Simulation summary

| Formula | Symmetry | System | Method | Remark | Theoretical band gap [eV] | experiment |
|---|---|---|---|---|---|---|
| SrSn3Ti4O12 | Amm2, no. 38 | under an applied pressure of 8 GPa | evGW0@PBEsol | - | 2.99 | - |
| MnFe8Ni3 | Pmmm, no. 47 | under an applied pressure of 7.5 GPa | PBEsol | - | 0.00 | - |
| Mg3TiRh4 | P4/mmm, no. 123 | - | N12-SX | - | 0.00 | - |
| MgVN2 | R-3m | spins alternating (11-20) planes | HISS | doubtful: the run may have ended in a false, metastable or unconverged electronic or spin state | 1.17 | - |
| NbMoCr3C2 | Cm, no. 8 | - | r2SCAN+rVV10 | - | 0.00 | - |
| CaTiNb2O8 | I-4m2, no. 119 | in the CaZrNb2O8 lattice | HSE06 | - | 3.18 | - |
| Hf3Mn2Ag | P4/mmm | at 15 GPa | HSE06 | - | 0.00 | - |
| LiAsO2 | P4/nmm | - | HSE06 | - | 1.89 | - |
| Ru4NiCu3Al8 | Amm2, no. 38 | -1% equibiaxial strain in (010) | r2SCAN | - | 0.00 | - |
| Be2Zn2STe3 | R3m, no. 160 | - | revM11 | - | 6.84 | - |
| PbHgS2 | I-42d, no. 122 | - | r2SCAN | - | 1.28 | - |
| La2AsPO8 | I-4, no. 82 | uniaxially strained by +1% along [100] | HSE06 | - | 6.45 | - |
| CdHg3Zn4Se8 | P3m1 | -0.8% biaxial strain in the (10-10) plane | HSE06 | - | 0.70 | - |
| BaBiSe2F | P4/nmm | +1.5% uniaxial strain along [110], other dimensions held | GW (G₀W₀@r2SCAN) | - | 1.14 | - |
| AgMn2SbTe4 | I-42m, no. 121 | - | HSE06 | not the ground state | 0.95 | - |
| Li3BrI2 | Imm2, no. 44 | - | MS-PBEl | - | 5.09 | - |
| Ta3SnC4 | Pm | - | HSE06 | - | 0.00 | - |
| C18H14O2S2 | P-1, no. 2 | - | HSE06+D3(BJ) | - | 1.50 | - |
| AgNCO | Cm, no. 8 | - | r2SCAN | - | 2.10 | - |
| ScBiO3 | Cc, no. 9 | under an applied pressure of 10 GPa | HSEsol | - | 3.50 | - |
| TiRuRhTl | F-43m | - | PBEsol | - | 0.00 | - |
| CoNiAl5 | R3m | - | r2SCAN | - | 0.00 | - |
| Ba2TiGeO6 | P4/mmm, no. 123 | in the Ba2ZrGeO6 lattice | HSE06 | - | 2.84 | - |
| Hf6SnBi2 | P-62m | -1.5% uniaxial strain along [0001] | HSE06 | - | 0.00 | - |
| PbCd3S4 | Cm | - | PBEsol+D3(BJ) | - | 1.25 | - |
| Ru3CoNiGa5 | P4mm | at 8 GPa | HSE06 | - | 0.00 | - |
| C3H6N8 | P-1, no. 2 | - | HSE06+D3(BJ) | - | 5.24 | - |
| B-Ta2O5 | - | uniaxially strained by +2.25% along [100] | WC | - | 2.90 | unstrained Ta2O5 (phase not stated): band gap = 3.85 eV (crystalline) |
| TiNi2Zn | P4/mmm, no. 123 | - | PBEsol+DMFT | - | 0.00 | - |
| BrI | Cmcm, no. 63 | - | rev-vdW-DF2 | doubtful: it relaxed to a cell whose proportions differ from the given one's by over 8% | 0.97 | - |
| ordered W0.25Mo0.75N | C2/m, no. 12 | uniaxially strained by -1% along [001] | PBEsol | - | 0.00 | - |
| KSc2NbO6 | C2/m, no. 12 | - | HSE06 | - | 4.90 | - |